Ta2Cr [I4/mmm] | LDA | density of states within about 0.2 eV of the Fermi level 1.162 states/eV per atom | mean Fermi velocity 3.809 10⁵ m/s
LaCoGaSi (lanthanum cobalt gallium silicide) [Cmcm], on the lattice of LaPtGaSi | PBEsol | density of states within about 0.2 eV of the Fermi level 0.927 states/eV per atom
Zr-Co-Al compound ZrCo3Al2 [P4/mmm] | r2SCAN-L | density of states within about 0.2 eV of the Fermi level 0.573 states/eV per atom
L12 Al3Ti, -2% uniaxial strain along [110] | revTPSS | density of states within about 0.2 eV of the Fermi level 0.576 states/eV per atom | mean Fermi velocity 5.182 10⁵ m/s | energy relative to the unstrained cell 4.583 meV/atom | uniaxial stress, positive in tension -4.493 GPa
ordered Zr0.25Hf0.75Si0.75Ge0.25 [Pm], on the lattice of ZrTi3Si3Ge | HSEsol | density of states within about 0.2 eV of the Fermi level 0.186 states/eV per atom
CuCaAsF [P4/nmm] | PBEsol (remark: doubtful) | density of states within about 0.2 eV of the Fermi level 0.369 states/eV per atom
PtO (platinum oxide) [P6_3mc] | HSE06 | density of states within about 0.2 eV of the Fermi level 0.489 states/eV per atom
NbAu2 [Fd-3m] | MN15-L | density of states within about 0.2 eV of the Fermi level 1.523 states/eV per atom
GaV2C MAX phase, +1% biaxial strain in the (0001) plane | TASK | density of states within about 0.2 eV of the Fermi level 0.556 states/eV per atom
Ag-Cu compound Ag4Cu3 [I4/mmm] | PBEsol | density of states within about 0.2 eV of the Fermi level 0.289 states/eV per atom
ordered SnS0.2Te0.8 [R-3m], on the lattice of Ge5STe4 | PBEsol | density of states within about 0.2 eV of the Fermi level 0.149 states/eV per atom
Ba2RuCdN (barium ruthenium cadmium nitride) [P4/mmm] | r2SCAN+SOC | density of states within about 0.2 eV of the Fermi level 0.519 states/eV per atom